Computed values

We ran r²SCAN molecular dynamics on a primary knock-on gallium atom in gallium phosphide (space group No. 216) (PKA bonded to 4 P, 144-atom supercell, T = 0 K, recoil about 3° off [110] and 38° from the direction to a bonded neighbor, impact parameter 0.2 Å with the Ga atom 3.9 Å ahead) (remark: not checked against measurements; from the kinematics of one head-on collision with a free atom) and found that its minimum Xe ion energy to give the threshold recoil (for any lasting damage) is 15.1 eV and its minimum electron energy to give the threshold recoil (for any lasting damage) is 329 keV.